1. La2CoRh2Ni (C2/m), +0.8% uniaxial strain along [010]: DFT-PBEsol lowest ω_opt(Γ) (< 0 if imaginary) 86.81 cm-1
2. rhombohedral Mg₂STe (R3m, no. 160): DD-r2SCANH theoretical smallest direct gap 3.047 eV